First-principles data

Within PBEsol+DMFT, a neutral V<sub>Ti</sub> center (site 3 of 3) in orthorhombic Zr<sub>2</sub>Ti<sub>3</sub>CrN<sub>6</sub> [Amm2, No. 38] (supercell of 24 atoms) is found to have a largest lasting moment of a d shell in the paramagnet of 2.432 μB and a largest instantaneous moment of a d shell of 2.851 μB. Within PBEsol+DMFT, tetragonal Zr<sub>2</sub>CoZn [P4/mmm, No. 123] is found to have a largest lasting moment of a d shell in the paramagnet of 0.531 μB and a largest instantaneous moment of a d shell of 1.522 μB. Within PBEsol+DMFT, orthorhombic CsNaTiO<sub>3</sub> [Cmcm, No. 63] is found to have a largest lasting moment of a d shell in the paramagnet of 0.016 μB and a largest instantaneous moment of a d shell of 1.207 μB. Within PBEsol+DMFT, orthorhombic ZrCoSi(010) [Pnma, No. 62] (3.8-Å-thick slab) is found to have a largest lasting moment of a d shell in the paramagnet of 0.146 μB, a largest instantaneous moment of a d shell of 1.416 μB and a mass enhancement of the quasiparticles of 1.161. Within PBEsol+DMFT, a neutral Ni vacancy (next to 4 Co, 5 Ge and 4 Ni) in CoNiGe [Pmc21] (24-atom cell) is found to have a largest lasting moment of a d shell in the paramagnet of 0.350 μB and a largest instantaneous moment of a d shell of 1.459 μB. Within PBEsol+DMFT, trigonal VPt<sub>3</sub>S<sub>8</sub> [P-3m1, No. 164] is found to have a largest lasting moment of a d shell in the paramagnet of 1.088 μB and a largest instantaneous moment of a d shell of 1.994 μB. A Ru<sub>Ta</sub> center (site 4 of 4) in orthorhombic BaTa<sub>6</sub>O<sub>16</sub> [Amm2, No. 38] (Ru doping level: 16.7%) was studied in PBEsol+DMFT, where its largest lasting moment of a d shell in the paramagnet equals 1.588 μB and its largest instantaneous moment of a d shell equals 2.153 μB. Within PBEsol+DMFT, tetragonal FeAlGe [P4<sub>2</sub>/mmc, No. 131] is found to have a largest lasting moment of a d shell in the paramagnet of 0.286 μB and a largest instantaneous moment of a d shell of 1.670 μB. Within PBEsol+DMFT, monoclinic Li<sub>5</sub>CuO<sub>4</sub> [C2/m, No. 12] is found to have a largest lasting moment of a d shell in the paramagnet of 0.029 μB and a largest instantaneous moment of a d shell of 0.817 μB. Within PBEsol+DMFT, the (010) surface of NbPtAu [Cmcm] (14.9 Å film) is found to have a largest lasting moment of a d shell in the paramagnet of 0.204 μB, a largest instantaneous moment of a d shell of 1.779 μB and a mass enhancement of the quasiparticles of 1.099. Within PBEsol+DMFT, tetragonal Fe<sub>2</sub>Co<sub>2</sub>Pd [I4/mmm, No. 139] is found to have a largest lasting moment of a d shell in the paramagnet of 2.047 μB and a largest instantaneous moment of a d shell of 2.479 μB. A Ca<sub>Pt</sub> center in Cu3Au-type PtNi<sub>3</sub> (1-in-8 replacement) was studied in PBEsol+DMFT, where its largest lasting moment of a d shell in the paramagnet equals 0.318 μB and its largest instantaneous moment of a d shell equals 1.049 μB. Within PBEsol+DMFT, a Sb<sub>Nb</sub> center (site 2 of 2) in hexagonal Nb<sub>3</sub>MnSe<sub>6</sub> [P6<sub>3</sub>22, No. 182] (1-in-12 replacement) is found to have a largest lasting moment of a d shell in the paramagnet of 4.087 μB and a largest instantaneous moment of a d shell of 4.174 μB. Within PBEsol+DMFT, monoclinic ZrTiV<sub>2</sub>Mo<sub>4</sub>N<sub>8</sub> [C2/m, No. 12] is found to have a largest lasting moment of a d shell in the paramagnet of 0.279 μB, a largest instantaneous moment of a d shell of 1.739 μB and a mass enhancement of the quasiparticles of 1.248. Within PBEsol+DMFT, orthorhombic MnPd<sub>4</sub>Zn<sub>3</sub> [Pmmm, No. 47] is found to have a largest lasting moment of a d shell in the paramagnet of 3.967 μB and a largest instantaneous moment of a d shell of 4.041 μB. Within PBEsol+DMFT, vanadium incorporated on the Ca sublattice in scheelite calcium wolframate (1-in-8 replacement) is found to have a largest lasting moment of a d shell in the paramagnet of 2.942 μB and a largest instantaneous moment of a d shell of 3.005 μB. A (110) thin film of MnFeAl<sub>2</sub> (≈8 Å thick, Fe → Cr substitution at the outermost Fe sites) was studied in PBEsol+DMFT, where its largest lasting moment of a d shell in the paramagnet equals 2.752 μB and its largest instantaneous moment of a d shell equals 3.081 μB. An Ag<sub>Cu</sub> center in hexagonal Co<sub>4</sub>Cu [P-6m2, No. 187] (Ag doping level: 25%) was studied in PBEsol+DMFT, where its largest lasting moment of a d shell in the paramagnet equals 0.859 μB and its largest instantaneous moment of a d shell equals 1.628 μB. A neutral Vac<sub>Pt</sub> center in tetragonal Hf<sub>2</sub>VPtN [P4/mmm, No. 123] (supercell of 30 atoms) was studied in PBEsol+DMFT, where its largest lasting moment of a d shell in the paramagnet equals 0.988 μB and its largest instantaneous moment of a d shell equals 2.032 μB. Within PBEsol+DMFT, tetragonal CaMnSb<sub>2</sub>(101) [P4/nmm, No. 129] (4.0-Å-thick slab) (remark: not the ground state) is found to have a largest lasting moment of a d shell in the paramagnet of 3.683 μB and a largest instantaneous moment of a d shell of 3.795 μB. tetragonal Fe<sub>3</sub>ZnAl<sub>4</sub> [P4/mmm, No. 123] was studied in PBEsol+DMFT, where its largest lasting moment of a d shell in the paramagnet equals 0.966 μB and its largest instantaneous moment of a d shell equals 1.884 μB. Within PBEsol+DMFT, a neutral V interstitial in Ta2VO6 [P-31m] (27-atom cell) is found to have a largest lasting moment of a d shell in the paramagnet of 2.881 μB and a largest instantaneous moment of a d shell of 2.981 μB. tetragonal MnIr<sub>2</sub>Co [I-4m2, No. 119] was studied in PBEsol+DMFT, where its largest lasting moment of a d shell in the paramagnet equals 2.191 μB and its largest instantaneous moment of a d shell equals 2.820 μB. A neutral Co vacancy in B2 ZrCo [Pm-3m] (32-atom cell) was studied in PBEsol+DMFT (remark: not the ground state), where its largest lasting moment of a d shell in the paramagnet equals 0.731 μB and its largest instantaneous moment of a d shell equals 1.561 μB.